Simulation summary

compound	space group	measured	functional	result
CuAu-I-type Ga2AsSb	-	-	r²SCAN	volume 26 A^3/atom
FeNi3	R-3m, #166	FeNi3 (phase not stated): ordered moment 2.97 μB (for Fe, ordered alloy, order about 0.9 assumed, neutron diffraction)	optB86b-vdW	density of states within about 0.2 eV of the Fermi energy 1.232 states/eV per atom; average Fermi velocity 2.665 10⁵ m/s; degree of spin polarisation around E_F -62.13 %; maximum local spin moment 2.348 Bohr magnetons